Calculated properties

crystal & symmetry & case & method & theoretical lowest direct bandgap [eV] \\
\hline
CsGeSbI$_6$ & P312 & at 2 GPa & r²SCAN & 2.380 \\